Simulation summary

## Co-Cu compound CoCu (R3m)
r2SCAN+rVV10 results
DOS within ~0.4 eV of EF: 0.582 states/eV per atom
DOS spin polarization near EF: -53.10 %
maximum local spin moment: 1.943 μB

## ordered AlSb0.375P0.625 (C2)
HSE12s results
remark: doubtful: it includes the strain energy of another functional's geometry
enthalpy of mixing ΔH_mix from the P42/mnm end members AlP and AlSb: 74.61 meV/atom

## barium tungsten oxide Ba3WO6 (C2/m)
DFT (r2SCAN) results
electron effective mass m*: 0.76 m0

## Sr-Pd-Al compound SrPd2Al (R-3m)
optB88-vdW results
remark: doubtful: it includes the strain energy of another functional's geometry
formation energy per atom: -0.75 eV/atom

## In2PBi (I-42d), substitutional Sn impurity at the Bi site (Sn_Bi), 1 out of 8
DFT (PBEsol) results
energy of substitution: 0.50 eV

## Hf2CSi (P6_3/mmc), neutral vacancy on the Hf sublattice (V_Hf), 32-atom supercell
optB88-vdW results
DOS within ~0.4 eV of EF: 0.303 states/eV per atom

## Zr-Cu-Al compound ZrCuAl (Imma)
MS2 results
DOS within ~0.4 eV of EF: 0.934 states/eV per atom

## scandium aluminum silicide ScAl2Si (I-4m2), (100) surface, t_film = 3.9 Å
DFT (r2SCAN) results
mean distance to the closest neighbouring atom: 2.709 angstrom
vertical distance between the film's topmost and bottommost nuclei: 2.366 angstrom
shortest interatomic contact: 2.638 angstrom

## Th2N2S(11-20) (P-3m1), t_film = 4.0 Å
HISS+SOC results
electron affinity: 2.00 eV

## Ag2Fe2Rh8AlGa3 (I4/mmm)
PBEsol+DMFT results
maximum PM-phase persistent d-shell moment: 2.960 μB
largest unscreened (instantaneous) d-shell local moment: 3.102 μB

## AgHg2GaSe2S2 (Fmm2)
DFT (r2SCAN) results
transverse wave speed cT in a polycrystalline solid: 1.544 km/s
Debye temperature from elastic constants: 176.4 K

## Cu4Si (I4/m)
PET-OMat-S (machine-learned potential) results
bulk modulus B: 139 GPa

## MgCd3S4 (P3m1), Au substituting for Cd (site 1 of 3), 1 in 12
LAK results
remark: doubtful: the moment doesn't fit the electron count, so bands are partly filled on this k-mesh
cell spin magnetic moment: 0.778 μB
maximum local spin moment: 0.240 μB

## CaLaAsSe (R3m), neutral vacancy on the Ca sublattice (V_Ca), 28-atom supercell, elemental reference states
SevenNet-0 (machine-learned potential) results
E_f: 3.92 eV

## Cd3HgTe4 (I-42m), Al substituting for Cd (site 2 of 2), 1 in 15
r2SCAN+D3(BJ)-ATM results
remark: doubtful
energy of substitution: 0.73 eV

## calcium palladium copper phosphide Ca2PdCuP2 (Amm2)
DFT (r2SCAN) results
remark: doubtful
DOS within ~0.4 eV of EF: 0.244 states/eV per atom

## Y-Ni-Cu-Ga compound YNi2CuGa4 (R-3m), (11-20) surface, t_film = 4.1 Å
DFT (LDA) results
DOS within ~0.2 eV of EF: 0.667 states/eV per atom

## Pb2SnS2Se (Pm), substitutional As impurity at the S site (As_S) (site 4 of 4), 1 out of 8
DFT (r2SCAN) results
energy of substitution: 1.42 eV

## zirconium oxide Zr4O (R-3), neutral vacancy on the O sublattice (V_O) (site 1 of 2), Zr-rich case, periodic cell with 30 atoms
DFT (r2SCAN) results
E_f: -0.12 eV

## Sc-Pd compound Sc3Pd2 (R-3)
DFT (r2SCAN) results
cell length a: 8.229 angstrom
c: 15.36 angstrom

## ZrTiMoCu (F-43m), Hf substituting for Ti, 1 in 8
r2SCAN+rVV10 results
energy of substitution: 0.01 eV

## La5Ge2Te (Fmmm), neutral vacancy on the Te sublattice (V_Te), 32-atom supercell
hybrid DFT (HSE06) results
DOS within ~0.4 eV of EF: 0.854 states/eV per atom

## Sr2ScSbO6 (I4/m), neutral vacancy on the Sr sublattice (V_Sr), 30-atom supercell, elemental reference states
r2SCAN+D3(BJ) results
E_f: 10.37 eV

## V8Cr (I4/mmm)
MACE-MPA-0 (machine-learned potential) results
formation energy per atom: -0.02 eV/atom